Calculated properties

1. Nb2SiC (P63/mmc), on the lattice of Nb2GaC: DFT-r2SCAN electron-phonon resistivity at 300 K 27.5 micro-ohm cm
2. TaNbTiSi6 (P2): DFT-HSE06 computed bandgap 0.00 eV
3. In2Bi2Se5 (P-3m1), biaxially strained by -3% in the (0001) plane: rVV10 E(ε) − E(0) 11.49 meV atom⁻¹, average in-plane normal stress (+ tensile, − compressive) -2.193 GPa
4. Ti2V2Au (I4/mmm): DFT-HSE06 computed bandgap 0.00 eV
5. Sc3AuGa2 (P4/mmm): PET-OMat-S (machine-learned potential) (remark: without LO-TO splitting) highest phonon wavenumber at q = 0 (without LO–TO splitting) 221 1/cm
6. MgCd3S2Se2 (Pm): r2SCAN+rVV10 hole effective mass (harmonic mean over directions) 0.398 m_0
7. Cd3Zn5S6Se2 (P3m1): MACE-MPA-0 (machine-learned potential) lowest zone-center optical phonon frequency (negative if imaginary) 19.18 1/cm
8. Hf2SnGeO8 (C222): DFT-r2SCAN cell length a 5.495 angstrom, b lattice parameter 10.33 angstrom, c lattice constant 5.507 angstrom, mass density 7.184 g/cm^3, average nearest-neighbor distance ⟨dNN⟩ 1.970 angstrom
9. BaCu2SiS3Se (P1): AM05 computed Eg^dir 1.407 eV
10. La2InN (P63/mmc): DFT-PBEsol (remark: without LO-TO splitting) highest phonon wavenumber at q = 0 (without LO–TO splitting) 327 1/cm
11. Hf2CuSn (P4/mmm): DFT-PBEsol θD from elastic constants 250.9 K
12. ordered Ba0.5Sr0.5Au2 (C2/m): DFT-r2SCAN computed bandgap 0.00 eV
13. NiAgTe (P4/nmm): DFT-PBEsol ρλ perpendicular to the c-axis 12.55 10⁻¹⁶ Ω m², bulk resistivity × MFP, c direction 15.26 10⁻¹⁶ Ω m², Hill-averaged Poisson ratio 0.400, longitudinal sound velocity vl (polycrystalline) 3.714 km/s, transverse sound velocity vt of the polycrystalline aggregate 1.518 km/s, θD from elastic constants 195.4 K
14. Rb2AsCl5 (I4mm): DFT-PBEsol computed bandgap 3.06 eV
15. ordered Hf0.5Zr0.5Se2 (C2/m): HISS computed bandgap 1.36 eV
16. TiSe (P63/mmc), +0.5% uniaxial strain along [0001]: PBEsol+DMFT highest long-lived on-site d-electron moment in the paramagnetic (PM) phase 0.176 Bohr magnetons, maximum equal-time d-shell moment 1.650 Bohr magnetons, effective mass enhancement 1.286
17. rubidium bromide (RbBr) (P63/mmc): AFQMC atomisation energy per atom 3.076 eV per atom; vs lab value: RbBr (Fm-3m): cohesive energy 141.6 kcal/mol (298 K)
18. Mg2ZnN2 (C2/m): DFT-PBEsol (remark: doubtful) total (electronic + ionic) dielectric constant 12.6
19. Sc8Li3Mg (Cm): SevenNet-l3i5 (machine-learned potential) highest Γ-point phonon frequency of the simulation cell 311.9 1/cm
20. Sr2HgI4 (R-3m): rVV10 computed Eg^dir 3.040 eV
21. LaNiCuSi (P63mc): DFT-HSE06 electronic DOS in a window of about ±0.2 eV centered on the Fermi energy 0.501 states/eV per atom
22. GeS2 (Pna21): DFT-r2SCAN highest Γ-point phonon frequency of the simulation cell 419.7 1/cm
23. Ag6As2O6SeS (R3): DFT (LDA) atomic volume 16.4 A^3/atom
24. K2GeBr4 (C2/m), under biaxial strain of +1% in the (001) plane, other dimensions fixed: DFT-PBEsol E(ε) − E(0) 0.732 meV atom⁻¹, average in-plane normal stress (+ tensile, − compressive) 0.367 GPa